tetragonal Pd₂NpSi₂(100) surface [I4/mmm] (4.0 Å thick film) was studied in MS-B86bl (remark: not the ground state), where its D(E) averaged from about 0.2 eV below to about 0.2 eV above E_F equals 1.356 states/eV per atom, its spin polarization near E_F equals 50.85 % and its highest spin moment of any atom equals 3.831 μB.
An In atom occupying an Ir lattice site (site 2 of 2) in tetragonal Al₂CuIr₂CrZr₂ [P4̄m2] (substitution level 1/8) was studied in PBEsol, where its D(E) averaged from about 0.4 eV below to about 0.4 eV above E_F equals 0.526 states/eV per atom, its spin polarization near E_F equals -29.74 %, its net spin magnetic moment per cell equals 6.038 μB and its highest spin moment of any atom equals 2.109 μB.
Within r²SCAN+D3(BJ)-ATM, the (100) surface of KCuO2 [Cmcm] (4.5 Å film) is found to have a specific surface energy of 0.31 J m⁻².
Within MACE-MPA-0 (machine-learned potential), a neutral Cu interstitial in Rb2As3 [Fmmm] (30-atom cell, Rb-rich) (remark: doubtful) is found to have an E_f of 1.03 eV.
Within r²SCAN, hexagonal TaAs(101̄0) surface [P6₃/mmc] (17.3 Å thick film) is found to have an average nearest-neighbour interatomic distance of 2.582 Å, a film thickness t from the outermost nuclear positions of 16.77 Å and a separation of the closest pair of atoms of 2.486 Å.
Within HSE06, a neutral Hf antisite on the Sn site in rhombohedral SnHfMg₂O₆ [R3] (40-atom simulation cell) is found to have a calculated largest energy gap near the Fermi level of 5.852 eV and a calculated energy separation between the highest filled and lowest empty states of 5.852 eV.
tetragonal OsK₂CsO₄ [I4̄m2] was studied in PBEsol, where its D(E) averaged from about 0.4 eV below to about 0.4 eV above E_F equals 0.441 states/eV per atom, its spin polarization near E_F equals 64.41 % and its highest spin moment of any atom equals 0.423 μB.
orthorhombic GaInNAs(110) surface [Pmc2₁] (9.9 Å thick film) was studied in HSE06, where its E_vac − E_CBM equals 4.30 eV.
Within BEEF-vdW, Ge substituting for Si (site 1 of 2) in Pt2Si [P-62m] (5.56% Ge) is found to have a D(E) averaged from about 0.4 eV below to about 0.4 eV above E_F of 0.205 states/eV per atom.
orthorhombic Cd₃S₂Te(100) surface [Imm2] (6.4 Å thick film) was studied in PBEsol+D3(BJ), where its E_vac − E_CBM equals 4.01 eV.
Within LDA, a neutral vacancy on the Se sublattice (next to 6 Sc) in monoclinic Sc₄CaSe₅ [C2/m] (supercell size: 30 atoms, reference: pure elements) (remark: doubtful: it includes the strain energy of another functional's geometry) is found to have an E_f of 4.39 eV.
Within PBEsol, a neutral S interstitial in orthorhombic Ni₃Cs₂S₄ [Fmmm] (supercell size: 36 atoms, reference: pure elements) is found to have an E_f of 0.49 eV.
Zr substituting for Y in YRh2PtB [P2/m] (1 in 6) was studied in r²SCAN, where its D(E) averaged from about 0.4 eV below to about 0.4 eV above E_F equals 0.320 states/eV per atom.
Within r²SCAN+rVV10, an O atom occupying a N lattice site (site 3 of 8) in rhombohedral Al₃Ga₅N₈ [R3m] (O doping level: 4.17%) (remark: doubtful) is found to have a net spin magnetic moment per cell of 0.104 μB and a highest spin moment of any atom of 0.002 μB.
Y2S2Te [Immm] was studied in HSE06, where its mean atomic volume equals 30.2 A^3/atom.
Hf substituting for Ti in Ti3Se4 [P63/m] (1 in 12) was studied in GFN1-xTB (tight binding), where its D(E) averaged from about 0.4 eV below to about 0.4 eV above E_F equals 2.728 states/eV per atom.
monoclinic VTi₃Zr₂N₈ [Cm] was studied in PBEsol, where its ΔE_f equals -1.56 eV atom⁻¹.
monoclinic TaTiO₄(010) surface [P2/c] (16.9 Å thick film) was studied in PBEsol+DMFT, where its calculated electronic band gap equals 0.60 eV.
Within HSE06, tetragonal Zn₄Pd₅Zr(110) surface [P4/mmm] (8.5 Å thick film) is found to have a calculated electronic band gap of 0.00 eV.
Within SevenNet-l3i5 (machine-learned potential), hexagonal SnCa₃ [P6₃/mmc] is found to have a mean atomic volume of 31.7 A^3/atom.
Within r²SCAN, tetragonal Mo₈Ta(110) surface [I4/mmm] (6.7 Å thick film) is found to have an average nearest-neighbour interatomic distance of 2.687 Å, a film thickness t from the outermost nuclear positions of 4.386 Å and a separation of the closest pair of atoms of 2.678 Å.
monoclinic Ni₈PtCoMn₂ [P2/m] was studied in PBEsol, where its D(E) averaged from about 0.4 eV below to about 0.4 eV above E_F equals 1.387 states/eV per atom, its spin polarization near E_F equals -10.03 %, its Hill-averaged shear modulus G_H equals 100.0 GPa, its Hill Young's modulus E_H equals 258.6 GPa, its highest spin moment of any atom equals 2.968 μB and its Poisson's ratio (Hill) equals 0.293.
A (110) film of TiRh8 (about 11 Å thick ({100} on the underlying cubic axes), with Pd for the outermost Rh) was studied in HISS, where its calculated electronic band gap equals 0.00 eV.
tetragonal Mo₄WTi₅Ta₂ [I4/mmm] was studied in MACE-MPA-0 (machine-learned potential), where its mean atomic volume equals 16.5 A^3/atom.